DFT results

At the the Bethe-Salpeter equation (on r²SCAN's bands) level, antimony oxybromide (Pnma, no. 62) shows a BSE binding energy of the lowest singlet exciton of 0.430 eV, an energy of the first bright exciton relative to the lowest singlet exciton of 0.000 meV, a total oscillator strength of the lowest bright exciton of 1.62 per nm³, a lowest bright exciton oscillator strength for optimally polarised light of 4.9 per nm³ and a ΔE_ST of 433.1 meV.

At the the Bethe-Salpeter equation (on r²SCAN's bands) level, NaTiO(PO4) (Cc, no. 9) (gap: HSE06) shows a BSE binding energy of the lowest singlet exciton of 1.650 eV, an energy of the first bright exciton relative to the lowest singlet exciton of 365 meV, an energy of the first non-dark singlet exciton relative to the lowest singlet of 0.000 meV, a total oscillator strength of the lowest bright exciton of 0.34 per nm³, a lowest bright exciton oscillator strength for optimally polarised light of 1.0 per nm³ and a ΔE_ST of 181.0 meV.